DFT results

Within TPSS, Cd substituting for Ag in AgAl5 in C2/m (1 in 6) (remark: doubtful: it includes the strain energy of another functional's geometry) is found to have an energy of substitution of 0.60 eV.

Ba at the La position in rhombohedral Al$_2$LaO$_6$Y in R32 (site fraction 1/4) was studied in DFT (PBE), where its energy of substitution equals 4.82 eV.

Within optB86b-vdW, Sb at the Se position in hexagonal MoSeTe in P-6m2 (site fraction 1/8) (remark: doubtful: it includes the strain energy of another functional's geometry) is found to have an energy of substitution of 1.65 eV.

Mg at the Ag position (site 4 of 4) in monoclinic Ag$_9$In$_2$Sn in P2/m (site fraction 1/18) was studied in DFT (PBE) (remark: doubtful: it includes the strain energy of another functional's geometry), where its energy of substitution equals -0.50 eV.

Within DFT (PBEsol), In substituting for Ge (site 3 of 3) in Ge3Si3N8 in Cc (1 in 6) (remark: doubtful: it includes the strain energy of another functional's geometry) is found to have an energy of substitution of 2.66 eV.

N at the O position (4-fold site) in monoclinic lithium metaborate in P2$_1$/c (site fraction 1/16) was studied in SCAN (remark: doubtful: it includes the strain energy of another functional's geometry), where its energy of substitution equals 5.21 eV.

Fe at the Mg position in B3 magnesium selenide (site fraction 1/27) was studied in PET-OMat-S (machine-learned potential), where its energy of substitution equals 2.68 eV.

Zn at the Cu position in L10 CuNi (site fraction 1/16) was studied in PET-OMat-S (machine-learned potential), where its energy of substitution equals -0.59 eV.

Within DFT (r2SCAN), Mg at the Ga position in trigonal gallium(III) phosphide in P3m1 (site fraction 1/18) (remark: doubtful) is found to have an energy of substitution of 0.70 eV.

Zn at the Be position (site 3 of 3) in monoclinic Al$_4$Be$_5$Fe$_2$ in C2/m (site fraction 1/15) was studied in rSCAN (remark: doubtful: it includes the strain energy of another functional's geometry), where its energy of substitution equals 0.79 eV.

Within DFT (PBE), Sb at the Sn position (site 2 of 2) in rhombohedral MgO$_6$Sn$_2$Zn in R3 (site fraction 1/8) (remark: doubtful) is found to have an energy of substitution of 1.41 eV.

Within DFT (PBEsol), Mg at the Sb position (site 2 of 3) in a sheet of BiS$_3$Sb$_3$Te$_3$ (site fraction 1/6) is found to have an energy of substitution of -1.11 eV.